Calculated properties

## Ba2CaB2S6 (C2/m), at 300 K
DFT (r2SCAN) results
phonon thermal conductivity along the a axis: 1.5 W/m-K
lattice thermal conductivity κl in the b direction: 1.3 W/m-K
κ_lat (c axis): 1.1 W/m-K

## CoVO3 (P-1), evaluated at temperature T = 600 K
r2SCAN+U results
phonon thermal conductivity along the a axis: 5.2 W/m-K
lattice thermal conductivity κl in the b direction: 4.9 W/m-K
κ_lat (c axis): 4.5 W/m-K

## Sr7H12Br2 (P-6), evaluated at temperature T = 300 K
DFT (r2SCAN) results
phonon thermal conductivity along the a axis: 3.3 W/m-K
lattice thermal conductivity κl in the b direction: 3.3 W/m-K
κ_lat (c axis): 6.0 W/m-K

## Ba3Nb2MoO9 (P-3m1), evaluated at temperature T = 300 K
r2SCAN+U results
remark: metallic, and in good metals electrons carry most of the heat; the lattice part leaves out scattering by electrons, so may be too high
phonon thermal conductivity along the a axis: 8.2 W/m-K
lattice thermal conductivity κl in the b direction: 8.2 W/m-K
κ_lat (c axis): 8.6 W/m-K

## MnAl2Te4 (I-42m), evaluated at temperature T = 600 K
r2SCAN+rVV10 results
phonon thermal conductivity along the a axis: 3.5 W/m-K
lattice thermal conductivity κl in the b direction: 3.5 W/m-K
κ_lat (c axis): 1.8 W/m-K

## α-zirconium nitride bromide, evaluated at temperature T = 600 K
r2SCAN+rVV10 results
phononic part of the thermal conductivity: 3.6 W/m-K
lattice thermal conductivity without isotope scattering: 3.6 W/m-K
lattice thermal conductivity at a grain size of 100 nm: 3.1 W/m-K
lattice thermal diffusivity: 2.0 mm²/s
CV per unit volume: 1.82 MJ/(m³ K)
anharmonic linewidth/frequency (heat-capacity-weighted, %): 5.3

## SrTiN2 (P4/nmm), evaluated at temperature T = 300 K
DFT (r2SCAN) results
phonon thermal conductivity along the a axis: 11 W/m-K
lattice thermal conductivity κl in the b direction: 11 W/m-K
κ_lat (c axis): 9.6 W/m-K

## Li4SeO5 (C2/c), evaluated at temperature T = 300 K
DFT (r2SCAN) results
phonon thermal conductivity along the a axis: 11 W/m-K
lattice thermal conductivity κl in the b direction: 6.3 W/m-K
κ_lat (c axis): 7.8 W/m-K

## YOF (yttrium oxide fluoride) (Pnma), evaluated at temperature T = 600 K
DFT (r2SCAN) results
phonon thermal conductivity along the a axis: 3.8 W/m-K
lattice thermal conductivity κl in the b direction: 4.5 W/m-K
κ_lat (c axis): 3.9 W/m-K

## ZnNi2O4 (I41/a), at 600 K
r2SCAN+U results
phononic part of the thermal conductivity: 9.5 W/m-K
lattice thermal conductivity without isotope scattering: 9.6 W/m-K
lattice thermal conductivity at a grain size of 100 nm: 6.4 W/m-K
lattice thermal diffusivity: 2.4 mm²/s
CV per unit volume: 3.89 MJ/(m³ K)
anharmonic linewidth/frequency (heat-capacity-weighted, %): 2.4

## BaCu(PO4)F (P212121), at 600 K
DFT (r2SCAN) results
phonon thermal conductivity along the a axis: 0.89 W/m-K
lattice thermal conductivity κl in the b direction: 1.3 W/m-K
κ_lat (c axis): 1.2 W/m-K

## CsLi2BS3 (Pnma), at 300 K
DFT (r2SCAN) results
phononic part of the thermal conductivity: 0.60 W/m-K
lattice thermal conductivity without isotope scattering: 0.61 W/m-K
lattice thermal conductivity at a grain size of 100 nm: 0.56 W/m-K
lattice thermal diffusivity: 0.41 mm²/s
CV per unit volume: 1.47 MJ/(m³ K)
anharmonic linewidth/frequency (heat-capacity-weighted, %): 5.7

## BaAgCrSe3 (P21/m), evaluated at temperature T = 300 K
DFT (r2SCAN) results
phonon thermal conductivity along the a axis: 0.90 W/m-K
lattice thermal conductivity κl in the b direction: 1.4 W/m-K
κ_lat (c axis): 0.87 W/m-K

## Ge2P2S6 (P21/c), evaluated at temperature T = 300 K
DFT (r2SCAN) results
phononic part of the thermal conductivity: 1.7 W/m-K
lattice thermal conductivity without isotope scattering: 1.7 W/m-K
lattice thermal conductivity at a grain size of 100 nm: 1.2 W/m-K
lattice thermal diffusivity: 1.1 mm²/s
CV per unit volume: 1.55 MJ/(m³ K)
anharmonic linewidth/frequency (heat-capacity-weighted, %): 2.4

## CrSnSe3 (P21/m), at 600 K
r2SCAN+rVV10 results
remark: metallic, and in good metals electrons carry most of the heat; the lattice part leaves out scattering by electrons, so may be too high
phonon thermal conductivity along the a axis: 2.1 W/m-K
lattice thermal conductivity κl in the b direction: 3.0 W/m-K
κ_lat (c axis): 0.52 W/m-K

## sulvanite-type Cu3TaSe4 (P-43m), at 600 K
DFT (r2SCAN) results
phononic part of the thermal conductivity: 2.6 W/m-K
lattice thermal conductivity without isotope scattering: 2.6 W/m-K
lattice thermal conductivity at a grain size of 100 nm: 1.6 W/m-K
lattice thermal diffusivity: 1.5 mm²/s
CV per unit volume: 1.79 MJ/(m³ K)
anharmonic linewidth/frequency (heat-capacity-weighted, %): 5.5

## Cr2VS4 (Cm), at 600 K
DFT (r2SCAN) results
phononic part of the thermal conductivity: 5.4 W/m-K
lattice thermal conductivity without isotope scattering: 5.4 W/m-K
lattice thermal conductivity at a grain size of 100 nm: 3.9 W/m-K
lattice thermal diffusivity: 2.2 mm²/s
CV per unit volume: 2.42 MJ/(m³ K)
anharmonic linewidth/frequency (heat-capacity-weighted, %): 1.8

## Mn3V2O8 (Cmce), at 300 K
r2SCAN+U results
phononic part of the thermal conductivity: 4.1 W/m-K
lattice thermal conductivity without isotope scattering: 4.1 W/m-K
lattice thermal conductivity at a grain size of 100 nm: 2.8 W/m-K
lattice thermal diffusivity: 1.5 mm²/s
CV per unit volume: 2.66 MJ/(m³ K)
anharmonic linewidth/frequency (heat-capacity-weighted, %): 2.8

## Ba3MgPtO6 (R-3c), evaluated at temperature T = 300 K
DFT (r2SCAN) results
phononic part of the thermal conductivity: 5.0 W/m-K
lattice thermal conductivity without isotope scattering: 5.0 W/m-K
lattice thermal conductivity at a grain size of 100 nm: 3.5 W/m-K
lattice thermal diffusivity: 2.2 mm²/s
CV per unit volume: 2.25 MJ/(m³ K)
anharmonic linewidth/frequency (heat-capacity-weighted, %): 2.2

## Sr2Fe2OSe2F2 (I4/mmm), at 300 K
DFT (r2SCAN) results
phonon thermal conductivity along the a axis: 4.7 W/m-K
lattice thermal conductivity κl in the b direction: 4.7 W/m-K
κ_lat (c axis): 2.1 W/m-K

## Y3FeO6 (Cmc21), at 300 K
r2SCAN+U results
phonon thermal conductivity along the a axis: 4.9 W/m-K
lattice thermal conductivity κl in the b direction: 4.0 W/m-K
κ_lat (c axis): 7.1 W/m-K

## NiGaF6 (R-3), evaluated at temperature T = 300 K
r2SCAN+U results
phonon thermal conductivity along the a axis: 9.6 W/m-K
lattice thermal conductivity κl in the b direction: 9.6 W/m-K
κ_lat (c axis): 14 W/m-K

## SrGe2P2 (P42mc), evaluated at temperature T = 300 K
DFT (r2SCAN) results
phononic part of the thermal conductivity: 1.5 W/m-K
lattice thermal conductivity without isotope scattering: 1.5 W/m-K
lattice thermal conductivity at a grain size of 100 nm: 1.1 W/m-K
lattice thermal diffusivity: 0.95 mm²/s
CV per unit volume: 1.61 MJ/(m³ K)
anharmonic linewidth/frequency (heat-capacity-weighted, %): 2.7

## BiRuSe (P21/c), evaluated at temperature T = 300 K
DFT (r2SCAN) results
phonon thermal conductivity along the a axis: 12 W/m-K
lattice thermal conductivity κl in the b direction: 11 W/m-K
κ_lat (c axis): 12 W/m-K